Simulation summary

A complex of carbon replacing nitrogen and carbon replacing nitrogen in h-boron nitride in P6_3/mmc (at the measured lattice, charge -1, spin 1/2, about C2v symmetry, nucleus: B with 2 N at 1.45 to 1.46 Å and 1 C at 1.50 Å, 1.5 Å from the atom with the most spin, mean of 2 alike) was studied in DD-PBE0 on HSE06 geometries, where its ¹¹B isotropic HFCC equals -8.36 MHz, its ¹¹B anisotropic hyperfine constant b (A∥ = a + 2b) equals 3.00 MHz, its C_Q(¹¹B) equals 4.16 MHz and its atomic spin population (Voronoi partitioning) equals 0.054 electrons.